1. Ge11RuSi12O48 (space group C2): r²SCAN heat of formation -2.29 eV/atom
2. palladium copper antimonide (PdCu5Sb3) (space group Pmmn): r²SCAN heat of formation -0.06 eV/atom
3. lithium tantalum oxide (LiTa5O13) (space group Pc): r²SCAN average volume per atom 11.7 Å³/atom
4. intermetallic V3Ni4Pt2 (space group Immm): r²SCAN heat of formation -0.35 eV/atom
5. zinc beryllium selenide (ZnBe4Se5) (space group I-4): r²SCAN r2SCAN high-frequency relative permittivity 5.76
6. Sc4Hf3N8 (space group I4/mmm): r²SCAN shear modulus μ 161 GPa, Young's modulus 385 GPa
7. sodium scandium nitride (NaSc6N2) (space group P-3m1): a learned potential, on slabs that it relaxed and DFT didn't area-weighted surface energy of the Wulff shape (MLIP-relaxed slabs, no DFT relaxation) 0.74 J/m^2, percentage area of the dominant form in the equilibrium habit, from slabs optimised with a machine-learned interatomic potential and not DFT 63 %, flatness of the Wulff polyhedron based on surface slabs relaxed only with a machine-learned force field 3.23, elongation of the equilibrium crystal shape from slabs relaxed with a machine-learned potential rather than DFT 1, sphericity Ψ of the Wulff construction from slabs optimized with a machine-learned interatomic potential and not with DFT 0.72
8. W6Zn10Mg10ON24Te (space group P3): r²SCAN calculated minimum direct band gap 2.77 eV